DFT results

At the TPSS level, BaAlF$_6$ in No. 225 shows a density of states within about 0.2 eV of the Fermi level of 1.863 states/eV per atom.